HSEsol run on ordered AlAs0.2P0.8 (No. 36) finished: heat of formation = -0.68 eV/atom
r2SCAN+rVV10 run on CsGe6Nb24Te24 (No. 83) finished: heat of formation = -0.61 eV/atom
r2SCAN+rVV10 run on SeO2 (P42/mbc) finished: heat of formation = -0.75 eV/atom [experimental value: formation enthalpy -225.35 kJ/mol (298 K)]
r2SCAN+rVV10 run on Ag2BeSnTe4 (I-42m) finished: heat of formation = -0.18 eV/atom